DFT results

* NH2/NH-terminated β-Si3N4(0001) (6.0 NH2 nm⁻², 6.0 NH nm⁻²), reaction N-SiH2Cl* + NH3 → N-SiH2(NH2)* + HCl (co-reactant's ligand exchange; following N-H* + SiH2Cl2 → N-SiH2Cl* + HCl; the grafted Si is bonded to one NH of the surface), 1.50 nm² cell: RPBE//r2SCAN+rVV10 (remark: not checked against measurements) adsorption energy of the reactant before it reacts (negative values mean binding) -0.01 eV, overall reaction energy, from separated reactants to separated products 0.64 eV, reaction energy excluding product desorption (separated reactants to adsorbed products) 0.62 eV, energy cost of desorbing the gaseous product from the surface 0.02 eV
* gaseous NbOCl2⁻, triplet, anion of: dichlorooxoniobium: PBE0-D3(BJ)//ωB97X-D3(BJ) (remark: the singlet is spin-contaminated, so the true gap may differ much; a ground state's spin is unsure) relative electronic energy of the singlet (triplet = 0) 0.19 eV
* gas-phase reaction In(NMe2)(OiPr)2 → In(NMe2)(OiPr) + OiPr: PBE0-D3(BJ) In-O bond distance to the departing ligand in the reactant complex 1.989 angstrom, total Wiberg-Mayer bond order to the leaving ligand 0.76, relaxed force constant of the dissociating bond 271 N/m, QTAIM charge of the leaving ligand in the reactant -0.61 e, electronic dissociation energy to frozen fragments 301 kJ/mol
* amorphous phase of In-Ga-Zn-O with 3:1:2 cation stoichiometry, O atom (bonded to 1 In, 1 Ga and 1 Zn at 1.86 to 2.16 Å), defect-free, quenched sample 3: HSE06 on r2SCAN geometries (remark: such values missed their lab check; a learned potential made the glass) oxygen-17 quadrupolar coupling C_Q 2.90 MHz
* amorphous In-Zn oxide (In:Zn = 1:5), Zn atom (bonded to 4 O; 3.64 Å from the defect) at an O vacancy (charge +2; the missing O was bonded to 4 Zn; nearest metals Zn at 2.0 Å, Zn at 2.4 Å, Zn at 2.4 Å, Zn at 2.5 Å and Zn at 3.2 Å): r2SCAN meta-GGA (remark: not checked against measurements; a learned potential made the glass; includes a lasting rearrangement of the glass; without the cell's charged background, about 0.2 eV higher per unit of positive charge; with the core hole its sign may differ) initial-state Zn 1s core-level shift (CLS) from the mean Zn binding energy in the defect-free film 0.43 eV, initial-state Zn 1s core-level binding energy shift relative to the same atom in the defect-free structure 0.28 eV
* InGaZnO4 (amorphous, bare surface), surface O atom (bonded to H, Ga and In; level with the adsorbate-free surface's top heavy atom) beside reacted acetic acid (split into C2H3O2 (on In and Zn) and H (on O)), coverage 0.86 per nm²: HSE06 ΔSCF on r2SCAN+rVV10 geometries (remark: its lab check passed, but had no case like this; one small patch, and a learned potential made the glass; other products may be lower) O 1s BE (vs. E_vac of the adsorbate-free surface, one-point calibration to experiment) 538.71 eV, O 1s binding energy shift relative to the substrate peak 2.66 eV
* amorphous phase of In-Ga-Zn-O with 5:1:3 cation stoichiometry, Ga atom (bonded to 5 O; 4.00 Å from the defect) at an O vacancy (charge 0; the missing O was bonded to 1 Ga and 2 Zn; nearest metals Ga at 1.6 Å, Zn at 1.7 Å, Zn at 1.7 Å, Zn at 3.0 Å and Zn at 3.2 Å): LAK on r2SCAN geometries (remark: such values missed their lab check; a learned potential made the glass) gallium-71 quadrupolar coupling C_Q -22.9 MHz
* Ni adatom on a free-standing h-BN monolayer with a 21.8° 5-7 grain boundary with N-N bonds: RPBE on r2SCAN+rVV10 geometries (remark: not checked against measurements) energy barrier for penetration through the sheet from above, measured from the landing site 1.94 eV, through-sheet diffusion barrier from below, starting at the landing site 1.93 eV
* monoclinic HfO2 in P21/c, Al on Hf's site next to interstitial F, charge -1, spin 1/2, about C1 symmetry, nucleus: Al with 5 O at 1.83 to 2.13 Å, part of the defect, 3.58 Å from the atom with the most spin: DD-PBE0 on HSE06 geometries (remark: this charge is never the stable one) ²⁷Al quadrupolar coupling constant 7.01 MHz, net spin within the atom's Voronoi cell 0.000 electrons
* ordinary-density a-SiO2 constructed with a bond-switching algorithm, one CH4 molecule, at one cell's lowest site, centred 3.34 Å from the nearest atom of the undisturbed glass, closest contact H to O 2.93 Å: rev-vdW-DF2 on r2SCAN+rVV10 geometries (remark: not checked against measurements; the glass is a bond-switching model) incorporation energy E_inc (free-gas reference, negative means bound) -0.30 eV
* NiAl in Pm-3m, Sn on Ni's site, rich limits set by the pure elements or spontaneous vacancies, ignoring other compounds: PBEsol on r2SCAN geometries (remark: not checked against measurements) Sn impurity formation energy in the Ni-rich limit, referenced to bulk Sn 3.49 eV, Sn impurity formation energy in the Al-rich limit, referenced to bulk Sn 2.37 eV
* Si dangling bond back-bonded to three C atoms near the interface of SiO2 on the polar (0001) and (000-1) faces of 4H-SiC, 0.8 Å into the 4H-SiC from interface 1, the Si face, (0001), of 4H-SiC against SiO2, total charge 0, reaction: Si• + HCl → Si-Cl + H: r2SCAN + transition-state theory with a kT/h prefactor (remark: one path at one site in one model; the released atom ends up bonded, not free; the reactants have a lower arrangement; not checked against measurements) log10 of the ZPE-corrected forward rate constant in s⁻¹ at 125 °C -2.4, log10 of the ZPE-corrected forward rate constant in s⁻¹ at 400 °C 4.1